Computed values

We ran r2SCAN+U on Rb2AgPuCl6 (I4/m) and found that its principal EFG component Vzz at the Rb site is -2.80 ×10²¹ V/m², its EFG asymmetry parameter η at the Rb site is 0.00, its magnitude of the Rb quadrupole coupling constant is 9.04 MHz, its highest nuclear quadrupole resonance frequency of rubidium is 4.52 MHz, its principal EFG component Vzz at the Ag site is 1.59 ×10²¹ V/m² and its EFG asymmetry parameter η at the Ag site is 0.00.